| crystal | method | remark | substitution energy (Al taken from solid Al, Ir returned to solid Ir) [eV] |
|---|---|---|---|
| substitutional Al at a site 4.4 Å below the Ir(111) surface | rev-vdW-DF2 | this method missed its lab check on pure metals | -1.28 |